When the reaction O-Pd(acac)* + HCOOH → O-Pd(O2CH)* + Hacac (co-reactant's ligand exchange; following O-H* + Pd(acac)2 → O-Pd(acac)* + Hacac; the grafted Pd is bonded to one O and one OH of the surface) on hydroxylated α-cristobalite SiO2(101) (single silanols, 4.9 OH/nm²) (1.63 nm² surface cell) is calculated with r2SCAN+rVV10, the ZPE contribution to Ea (from the adsorbed state) is -0.10 eV, the zero-point energy correction to the transition-state energy relative to the separated reactants is -0.07 eV and the vibrational zero-point contribution to the adsorption energy ΔE_ads in the pre-reaction complex is 0.03 eV.

When the etch step (*Ge)3Ge(OCH3) + HCl(g) → (*Ge)2GeCl(OCH3) + *GeH (HCl breaking the Ge-Ge back bond) on (111) surface of germanium with one H atop every top-layer Ge atom (surface unit cell of 1.25 nm²) is calculated with r2SCAN+rVV10, the ΔE_ZPE for the barrier measured from the adsorbed state is -0.09 eV, the zero-point energy correction to the transition-state energy, relative to the separated reactants is -0.04 eV, the ZPE contribution to the adsorption energy of the unreacted adsorbed state is 0.05 eV and the zero-point energy correction to the reaction energy, from separated reactants to product is 0.05 eV.

We ran r2SCAN+rVV10 on the reaction SiH3Cl(g) → SiH2Cl* + H* (dissociative adsorption) at neighbouring atoms of two dimers in one row (bare Si and bare Si) on Si(001)-(2×1) with all other surface sites capped by H (surface cell area 2.36 nm²) and found that its ZPE(TS) − ZPE(adsorbed state) is -0.03 eV, its zero-point energy correction to the transition-state energy relative to the separated reactants is -0.02 eV, its change in the pre-reaction adsorption energy on including ZPE is 0.01 eV and its zero-point energy correction to the reaction energy from the separated reactants to the product is 0.04 eV.